Simulation summary

Bi25 O38 in P1 was studied in r²SCAN, where its m*_DOS (electrons) equals 5.0 m_e, its 300 K effective density of conduction-band states N_C equals 2.8e+20 per cm³, its splitting between the lowest CB and the next like-spin CB equals 1.29 eV, its energy of the opposite-spin conduction band minimum above the CBM equals 1.34 eV, its hole eff. mass equals 36 m_e and its m_h* (DOS) equals 5.8 m_e.